Calculated properties

amorphous InGaZnO₄ (a-InGaZnO₄), In atom (bonded to 6 O; 2.92 Å from the defect) at interstitial H (charge +1; as a hydroxyl; nearest metals Ga at 2.5 Å, Zn at 2.5 Å, Zn at 2.7 Å, Ga at 2.7 Å and Ga at 2.8 Å) by LAK on r2SCAN geometries (remark: such values missed their lab check, which had only other elements; a learned potential made the glass; includes a lasting rearrangement of the glass) → quadrupole coupling constant C_Q of ¹¹⁵In 208 MHz
Cl-terminated Si(001)-(2×1) under −1.5% in-plane strain, reaction SiH4(g) + Cl* → H* + SiH3Cl(g) (exchange with a surface group; the two bonds swap partners) at a surface Si atom, cell cross-section 2.29 nm² parallel to the surface by HSE06-D3(BJ)//r2SCAN+rVV10 (remark: not checked against measurements) → activation barrier from the adsorbed state 1.58 eV, ΔE_TS with reactants at infinite separation as reference 1.40 eV, barrier for the back reaction of the adsorbed products 1.30 eV
gaseous ZrCl(OMe)3, name: chlorotrimethoxozirconium by r2SCAN-D4//ωB97X-D3(BJ) (remark: not checked against measurements) → vertical ionisation energy (VIE) 9.18 eV, adiabatic ionization potential 9.14 eV
Ir(111)-(2×2)-O (θ = 1/4, fcc sites), Ta atom (in Cl4Ta; bonded to 4 Cl, and to O and 2 Ir of the surface) of reacted TaCl5 (split into Cl4Ta (on Ir and O) and Cl (on Ir)), surface coverage 0.98 nm⁻² by RPBE ΔSCF on r2SCAN+rVV10 geometries (remark: not checked against measurements; other products may be lower; less sure for a transition metal in a compound) → Ta 4f7/2 chemical shift from tantalum bonded to 5 Cl in the free TaCl₅ molecule, vacuum-referenced by adding the adsorbate-free surface's work function -3.70 eV
Si(001)-(2×1):H, reaction H* + H* → H2(g) (recombinative desorption) at the two atoms of one dimer (Si-H and C-H), cell cross-section 2.36 nm² parallel to the surface by transition-state theory on RPBE//r2SCAN+rVV10 (remark: r2SCAN+rVV10 missed its lab check on barriers) → common logarithm of the reaction rate constant over the barrier (s⁻¹) at T = 400 °C -7.6, common logarithm of the reaction rate constant over the barrier (s⁻¹) at T = 600 °C -2.8, common logarithm of the reaction rate constant over the barrier (s⁻¹) at T = 800 °C 0.3, common logarithm of the reaction rate constant over the barrier (s⁻¹) at T = 1000 °C 2.4
dried amorphous SiO2, with strained, exposed Si and 1.4 free OH per nm², band of the antisymmetric Hf-Cl stretch of Cl bonded to Hf (2 modes per cell) at the reacting site after the step O-H* + HfCl4 → O-HfCl3* + HCl, 1.5 nm² cell by rev-vdW-DF2 (remark: such values missed their lab check in r2SCAN+rVV10; one small patch, and a learned potential made the glass; the product may have lower forms) → intensity-weighted average harmonic wavenumber 384 cm-1
CoSi₂(111) (bare, Si-Co-Si termination), surface Si atom (bonded to 4 Co and Si, and to Ti of the adsorbate; 1.5 Å below the adsorbate-free surface's top heavy atom) beside reacted TiCl4 (split into Cl3Ti (on Co and Si) and Cl (on Co and Si)), surface coverage 0.91 nm⁻² by r2SCAN ΔSCF on r2SCAN+rVV10 geometries (remark: its lab check passed, but had no case like this; other products may be lower) → binding energy of the Si 2p3/2 photoemission line (zero at the Fermi level, calibrated using one measured line) 99.53 eV, Si 2p3/2 CLS relative to the substrate component 0.14 eV, ΔBE_initial(Si 2p3/2) vs. substrate peak 0.15 eV, final-state term of ΔE_B(Si 2p3/2) relative to the substrate peak -0.01 eV
one Cl atom replacing one O atom in amorphous In-Ga-Zn oxide (In:Ga:Zn atomic ratio 1:1:2), on a fourfold-coordinated O site with Zn (1.97, 2.07 Å) and In (2.13, 2.29 Å) neighbors in the defect-free host by HISS (remark: a learned potential made the glass; not checked against measurements; one site in one model; includes a lasting rearrangement of the glass) → (-/+) charge transition level below the CBM -0.98 eV
the reaction Si2H6* → 2 SiH3* on Ru(0001) precovered with 11.8 Si per nm², 1.02 nm² cell by RPBE//rev-vdW-DF2 (remark: not checked against measurements; the surface itself rearranges; the layer rearranges into a lower form than its reference; the layer has a lower arrangement that the search missed) → ΔE_r (each adsorbed species calculated separately) -1.58 eV
hexagonal close-packed osmium, geometry optimized at the r²SCAN level by DFT-PBEsol → average Fermi velocity 8.18 ×10⁵ m/s
N on O's site in amorphous In-Ga-Zn oxide (In:Ga:Zn = 3:2:1), Fermi level at the conduction band minimum, against ½N2 and ½O2 by HSE06 (relaxed in HSE06) (remark: a learned potential made the glass; not checked against measurements, and a related check on crystals missed) → site-to-site variation (standard deviation) of ΔH_f for the defect with charge +1 0.46 eV, site-to-site variation (standard deviation) of ΔH_f for the defect with charge 0 0.22 eV, site-to-site variation (standard deviation) of ΔH_f for the defect with charge -1 0.33 eV
orthorhombic antipolar polymorph of ZrO₂ with Pbca symmetry, pinned to the (111) surface mesh of the polar phase at +2% biaxial strain, own lowest-energy film orientation by r2SCAN+rVV10 (remark: not checked against measurements) → shortest pseudocubic lattice parameter 5.086 Å, intermediate-length cell edge in the pseudocubic setting 5.121 Å, largest pseudocubic lattice parameter 5.307 Å